First-principles data

Crystal, Space group, Theory, Result
RbTl₂MnCl₅, I4/mcm, HSE06 hybrid DFT, calculated E_gap 4.0 eV
NiFeO₃, R3, r2SCAN+U, ΔH_f -1.3 eV atom⁻¹
Sm, Fm-3m, r2SCAN meta-GGA, CIE 1976 lightness 81; a* coordinate in CIELAB color space 1; yellowness (b*) 2; chroma C* 3
NaZr₂TiF₁₁, C2/m, HSE06 hybrid DFT, largest absolute integrated magnetization in any Ti atomic sphere 1.40 Bohr magnetons
Sr2PtRhN2, Pmmm, r2SCAN meta-GGA, atomic volume 19 A^3/atom
Tb₂Ni₂In, Cmmm, r2SCAN meta-GGA, unscreened plasma frequency 4.36 eV; Fermi velocity v_F (rms) 5.28 ×10⁵ m/s; resistivity–mean free path product (ρλ) 14.4 ×10⁻¹⁶ Ω m²; smallest principal plasma frequency 2.75 eV; maximum Drude plasma frequency 5.21 eV; resistivity × MFP along the best axis 10.2 ×10⁻¹⁶ Ω m²
ordered BaMg₀.₅Zn₀.₅, P4/mmm, r2SCAN meta-GGA, width of the photon-energy range with hyperbolic dispersion 0.00 eV; mean imaginary dielectric constant ε₂ due to interband transitions at wavelengths of 800 to 2500 nm 25
Fr2ZnF6, Fm-3m, r2SCAN meta-GGA, average net Bader charge per Fr atom 0.96 e; average net Bader charge per Zn atom 1.81 e; average net Bader charge per F atom -0.62 e